Computed values

Calculations on the reaction Ru(EtCp)(dmpd) → Ru(dmpd)* + EtCp* (Ru(EtCp)(dmpd) = (2,4-dimethylpentadienyl)(ethylcyclopentadienyl)ruthenium) at a full inhibitor layer of aniline (bound by aniline → C6H6N* + ½ H2; 5.4 per nm²) on bare Cu(111) (1.48 nm² cell, gas at 10 Pa) with transition-state theory on r2SCAN+rVV10 (remark: not checked against measurements; a surface atom is drawn up, over an unknown barrier; from a constrained structure, not a true saddle; the final products' energy is unknown; with estimated vibrations) yield a log10 of the net rate per site in s⁻¹, ignoring competing reactions (150 °C) of -36.1, a log10 of the net rate per site in s⁻¹, ignoring competing reactions (250 °C) of -29.4 and a log10 of the net rate per site in s⁻¹, ignoring competing reactions (350 °C) of -24.9.
With transition-state theory on optB88-vdW//r2SCAN+rVV10, we obtain for the reaction MoOCl4 → MoOCl3* + Cl* at a full inhibitor layer of butanethiol (bound by BuSH → C4H9S* + ½ H2; 6.1 per nm²), less one molecule per cell, on clean W(110) (10 Pa gas pressure, 1.48 nm² cell) (remark: not checked against measurements; from a constrained structure, not a true saddle; other bonds change too; the inhibitors move aside, over an unknown barrier; the product can fall back, so it assumes a further step that takes 1 s; the reference layer relaxed to a lower form; with estimated vibrations) a log10 of the net rate per site in s⁻¹, ignoring competing reactions (250 °C) of 2.5, a log10 of the net rate per site in s⁻¹, ignoring competing reactions (400 °C) of 2.0 and a log10 of the net rate per site in s⁻¹, ignoring competing reactions (550 °C) of 1.6.
Calculations on the reaction [C3H3N2]H* + Hf(NMe2)4 → [C3H3N2]Hf(NMe2)3* + HNMe2 (Hf(NMe2)4 = tetrakis(dimethylamido)hafnium) at a full inhibitor layer of imidazole (bound by imidazole + OH* → C3H3N2* + H2O; 3.3 per nm²) on amorphous HfO2 surface with an OH density of 6.7 nm⁻² (10 Pa gas pressure, 1.19 nm² cell) with transition-state theory on optB88-vdW//r2SCAN+rVV10 (remark: not checked against measurements; one patch of a glass that a learned potential made; with estimated vibrations) yield a log10 of the net rate per site in s⁻¹, ignoring competing reactions (150 °C) of 4.1, a log10 of the net rate per site in s⁻¹, ignoring competing reactions (250 °C) of 4.1 and a log10 of the net rate per site in s⁻¹, ignoring competing reactions (350 °C) of 4.0.
Calculations on the reaction [C6H5N]H* + AlHMe2 → [C6H5N]AlHMe* + CH4 (AlHMe2 = hydridodimethylaluminium) at a full inhibitor layer of aniline (bound by aniline → C6H6N* + ½ H2; 4.5 per nm²) on bare TiN(100) surface (10 Pa gas pressure, 1.78 nm² cell) with transition-state theory on r2SCAN+rVV10 (remark: not checked against measurements; from a constrained structure, not a true saddle; the top may be a constrained point on the way into the layer; with estimated vibrations) yield a log10 of the net rate per site in s⁻¹, ignoring competing reactions (150 °C) of -7.4, a log10 of the net rate per site in s⁻¹, ignoring competing reactions (250 °C) of -6.4 and a log10 of the net rate per site in s⁻¹, ignoring competing reactions (350 °C) of -5.7.
Calculations on the reaction O-H* + GaCl3 → O-GaCl2* + HCl at a full inhibitor layer of (dimethylamino)trimethylsilane (bound by SiMe3(NMe2) + H* → SiC3H9* + C2H7N; 2.8 per nm²), less one molecule per cell, on amorphous SiO2 with 4.1 OH per nm² (1.45 nm² cell, gas at 10 Pa) with transition-state theory on optB88-vdW//r2SCAN+rVV10 (remark: not checked against measurements; one patch of a glass that a learned potential made; the slab has a lower form; with estimated vibrations) yield a log10 of the net rate per site in s⁻¹, ignoring competing reactions (150 °C) of 2.5, a log10 of the net rate per site in s⁻¹, ignoring competing reactions (250 °C) of 2.0 and a log10 of the net rate per site in s⁻¹, ignoring competing reactions (350 °C) of 1.5.
With transition-state theory on rev-vdW-DF2//r2SCAN+rVV10, we obtain for the reaction Si(NCO)4 → Si(NCO)3* + NCO* on bare Ru(0001) (1.01 nm² cell, gas at 10 Pa) (remark: this method missed its lab check on sticking probabilities; a lower path may exist; the product can fall back, so it assumes a further step that takes 1 s) a log10 of the net rate per site in s⁻¹, ignoring competing reactions (150 °C) of -1.7, a log10 of the net rate per site in s⁻¹, ignoring competing reactions (250 °C) of -1.0, a log10 of the net rate per site in s⁻¹, ignoring competing reactions (350 °C) of -0.7 and a log10 of the net rate per site in s⁻¹, ignoring competing reactions (450 °C) of -2.2.